Calculated properties

Calculations on amorphous antimony-tellurium-selenium (5 at.% Sb, 23 at.% Te and 72 at.% Se) with r2SCAN+rVV10 (remark: a learned potential made the glass; this method failed its lab check; its conductivities tend to be low) yield an Allen–Feldman κ at 100 K of 0.130 W m-1 K-1, an Allen–Feldman κ at 150 K of 0.135 W m-1 K-1, an Allen–Feldman κ at 200 K of 0.137 W m-1 K-1, an Allen–Feldman κ at 250 K of 0.138 W m-1 K-1, an Allen–Feldman κ at 400 K of 0.139 W m-1 K-1 and an Allen–Feldman κ at 500 K of 0.139 W m-1 K-1. With r2SCAN+rVV10, we obtain for a-Si-Ge-W-Ti-O (cation ratio Si:Ge:W:Ti = 40:28:24:8) (remark: a learned potential made the glass) a vibrational specific heat (harmonic, T = 100 K) of 0.195 kJ/(kg K), a vibrational specific heat (harmonic, T = 150 K) of 0.286 kJ/(kg K), a vibrational specific heat (harmonic, T = 200 K) of 0.359 kJ/(kg K), a vibrational specific heat (harmonic, T = 250 K) of 0.417 kJ/(kg K), a vibrational specific heat (harmonic, T = 300 K) of 0.465 kJ/(kg K) and a vibrational specific heat (harmonic, T = 400 K) of 0.535 kJ/(kg K). Calculations on a-Ti-Ta-O (cation ratio Ti:Ta = 72:28) with r2SCAN+rVV10 (remark: a learned potential made the glass; this method failed its lab check; its conductivities tend to be low) yield an Allen–Feldman κ at 600 K of 1.16 W m-1 K-1. With r2SCAN, we obtain for a-Si<sub>24.8</sub>La<sub>7.8</sub>Al<sub>4.5</sub>B<sub>4.1</sub>O<sub>27.6</sub>N<sub>31.1</sub> (remark: a learned potential made the glass) a static k value of 11.165. With r2SCAN+rVV10, we obtain for amorphous Al75Hf25 oxynitride with 12% N (remark: a learned potential made the glass) a vibrational specific heat (harmonic, T = 100 K) of 0.151 kJ/(kg K), a vibrational specific heat (harmonic, T = 150 K) of 0.254 kJ/(kg K), a vibrational specific heat (harmonic, T = 200 K) of 0.344 kJ/(kg K), a vibrational specific heat (harmonic, T = 250 K) of 0.418 kJ/(kg K), a vibrational specific heat (harmonic, T = 300 K) of 0.475 kJ/(kg K) and a vibrational specific heat (harmonic, T = 400 K) of 0.553 kJ/(kg K). Calculations on a-Nb-Ti-Zr-O (cation ratio Nb:Ti:Zr = 35:35:30) with r2SCAN+rVV10 (remark: a learned potential made the glass) yield a vibrational specific heat (harmonic, T = 500 K) of 0.627 kJ/(kg K) and a vibrational specific heat (harmonic, T = 600 K) of 0.650 kJ/(kg K). Calculations on a-Zn-In-Mg-O (cation ratio Zn:In:Mg = 64:26:10) with r2SCAN with HSE06's shift (remark: a learned potential made the glass) yield a refractive index (633 nm) of 2.100. With r2SCAN+rVV10, we obtain for a-Hf<sub>16.5</sub>Zr<sub>8.4</sub>Si<sub>6.6</sub>Al<sub>5.1</sub>O<sub>48.8</sub>N<sub>14.6</sub> (remark: a learned potential made the glass) an electronic dielectric constant of 4.55 and an ε<sub>static</sub> of 18.6. With r2SCAN+rVV10, we obtain for amorphous Si84Mg16 oxynitride with 69% N (remark: a learned potential made the glass; this method failed its lab check; its conductivities tend to be low) an Allen–Feldman κ at 600 K of 1.57 W m-1 K-1. With r2SCAN+rVV10, we obtain for a-Nb-Zr-O (cation ratio Nb:Zr = 50:50) (remark: a learned potential made the glass; this method failed its lab check; its conductivities tend to be low) an Allen–Feldman κ at 100 K of 0.432 W m-1 K-1, an Allen–Feldman κ at 150 K of 0.606 W m-1 K-1, an Allen–Feldman κ at 200 K of 0.731 W m-1 K-1, an Allen–Feldman κ at 250 K of 0.821 W m-1 K-1, an Allen–Feldman κ at 400 K of 0.968 W m-1 K-1 and an Allen–Feldman κ at 500 K of 1.01 W m-1 K-1. Calculations on a-Hf-Al-O (cation ratio Hf:Al = 51:49) with r2SCAN+rVV10 (remark: a learned potential made the glass) yield a vibrational specific heat (harmonic, T = 100 K) of 0.132 kJ/(kg K), a vibrational specific heat (harmonic, T = 150 K) of 0.209 kJ/(kg K), a vibrational specific heat (harmonic, T = 200 K) of 0.275 kJ/(kg K), a vibrational specific heat (harmonic, T = 250 K) of 0.327 kJ/(kg K), a vibrational specific heat (harmonic, T = 300 K) of 0.367 kJ/(kg K) and a vibrational specific heat (harmonic, T = 400 K) of 0.419 kJ/(kg K). With r2SCAN with HSE06's shift, we obtain for a-Si<sub>28.3</sub>B<sub>10.1</sub>Zr<sub>2</sub>O<sub>26.8</sub>N<sub>32.7</sub> (remark: a learned potential made the glass) a calculated Tauc optical gap of 4.123 eV and a refractive index (633 nm) of 1.819. Calculations on amorphous manganese-boron-phosphorus (60 at.% Mn, 31 at.% B and 9 at.% P) with r2SCAN (remark: a learned potential made the glass) yield a vibrational specific heat (harmonic, T = 100 K) of 0.237 kJ/(kg K), a vibrational specific heat (harmonic, T = 150 K) of 0.353 kJ/(kg K), a vibrational specific heat (harmonic, T = 200 K) of 0.430 kJ/(kg K), a vibrational specific heat (harmonic, T = 250 K) of 0.482 kJ/(kg K), a vibrational specific heat (harmonic, T = 300 K) of 0.518 kJ/(kg K) and a vibrational specific heat (harmonic, T = 400 K) of 0.562 kJ/(kg K). Calculations on amorphous germanium-antimony-selenium (36 at.% Ge, 26 at.% Sb and 38 at.% Se) with r2SCAN+rVV10 (remark: a learned potential made the glass) yield a vibrational specific heat (harmonic, T = 100 K) of 0.206 kJ/(kg K), a vibrational specific heat (harmonic, T = 150 K) of 0.242 kJ/(kg K), a vibrational specific heat (harmonic, T = 200 K) of 0.258 kJ/(kg K), a vibrational specific heat (harmonic, T = 250 K) of 0.267 kJ/(kg K), a vibrational specific heat (harmonic, T = 300 K) of 0.272 kJ/(kg K) and a vibrational specific heat (harmonic, T = 400 K) of 0.277 kJ/(kg K). Calculations on a-Si-B-Al-O (cation ratio Si:B:Al = 55:36:9) with r2SCAN+rVV10 (remark: a learned potential made the glass) yield a mass per unit volume of 2.174 g/cc, a modulus of elasticity in tension of 52.980 GPa, an average cation coordination number of 3.640, an average bond length of 1.555 Å and a formation energy per atom of -2.833 eV per atom. With r2SCAN, we obtain for amorphous zirconium-aluminum-nickel (55 at.% Zr, 27 at.% Al and 18 at.% Ni) (remark: a learned potential made the glass; not converged) a Seebeck coefficient α (T = 300 K) of 1.4 μV/K. With HSE06, we obtain for Sn substituting for In (Sn<sub>In</sub>) in a-InGaZnO<sub>4</sub> (site-averaged) (remark: this method missed its lab check; a learned potential made the glass; only 3 of 6 sites gave a value) a vertical (Franck–Condon) 0 → +1 transition level above the VBM of 1.66 eV and a vertical defect level below E<sub>c</sub>, charge state 0 to +1 of 1.09 eV. With r2SCAN+rVV10, we obtain for amorphous Si91H9 at 2.364 g/cm³ (remark: a learned potential made the glass; this method failed its lab check; its conductivities tend to be low) an Allen–Feldman κ at 100 K of 0.428 W m-1 K-1, an Allen–Feldman κ at 150 K of 0.560 W m-1 K-1, an Allen–Feldman κ at 200 K of 0.637 W m-1 K-1, an Allen–Feldman κ at 250 K of 0.683 W m-1 K-1, an Allen–Feldman κ at 400 K of 0.745 W m-1 K-1 and an Allen–Feldman κ at 500 K of 0.762 W m-1 K-1. Calculations on amorphous Y-doped ZrO<sub>2</sub> (7 cation % Y) with r2SCAN+rVV10 (remark: a learned potential made the glass) yield an electronic dielectric constant of 4.74 and an ε<sub>static</sub> of 25.0. Calculations on amorphous Ga83Zn9Sn8 oxide with r2SCAN+rVV10 (remark: a learned potential made the glass) yield a mass per unit volume of 5.390 g/cc, a modulus of elasticity in tension of 115.989 GPa, an average cation coordination number of 4.724, an average bond length of 1.919 Å and a formation energy per atom of -1.945 eV per atom. Calculations on a-IGZO (Zn:Ga:In = 54:23:23) with r2SCAN+rVV10 (remark: a learned potential made the glass) yield an electronic dielectric constant of 4.13 and an ε<sub>static</sub> of 13.1. With r2SCAN with HSE06's shift, we obtain for amorphous Sb13As6Ge6Se75 (remark: a learned potential made the glass) a refractive index (1550 nm) of 2.897. With r2SCAN+rVV10, we obtain for a-Al-Ge-Si-O (cation ratio Al:Ge:Si = 55:40:5) (remark: a learned potential made the glass; this method failed its lab check; its conductivities tend to be low) an Allen–Feldman κ at 600 K of 1.19 W m-1 K-1. Calculations on a-(Ti<sub>0.9</sub>Si<sub>0.1</sub>)O<sub>2</sub> with r2SCAN+rVV10 (remark: a learned potential made the glass) yield a volumetric mass density of 3.74 g/cc.